Simulation summary

According to SOGGA, tetragonal TaIrCo6 (P4/mmm, tetragonal) has a magnetization M of 0.53 μB per atom.
According to HISS, FeCoSi (Pnma) (at 10 GPa) (remark: doubtful: the cells may be in different spin or electronic states, so their differences needn't come from the stated change) has a magnetization M of 1.07 μB per atom.
At the DFT-PBEsol level, rhombohedral Hf3TiFe8 (R3m, rhombohedral) (-0.75% biaxial strain in the (10-10) plane) (remark: doubtful) shows a magnetization M of 0.97 μB per atom.
At the rVV10+U level, orthorhombic nickel(II) molybdate (NiMoO4) (Cmcm, orthorhombic) (spins 90° spiral) shows a magnetization M of 0.00 μB per atom.
At the DFT-HSE06 level, cubic Y2V2O7 (Fd-3m, cubic) (+0.75% biaxial strain in the (111) plane) shows a magnetization M of 0.18 μB per atom.
At the r2SCAN-L level, trigonal Ti2WPt3 (P3m1, trigonal) (at 3 GPa) shows a magnetization M of 0.20 μB per atom.
According to DFT-PBEsol, Na2HgMnCl6 (R3) (spins alternating (10-10) planes) has a magnetization M of 0.00 μB per atom.
At the DFT-PBEsol level, orthorhombic Co2Ag3Ni3 (Amm2, orthorhombic) shows a magnetization M of 0.64 μB per atom.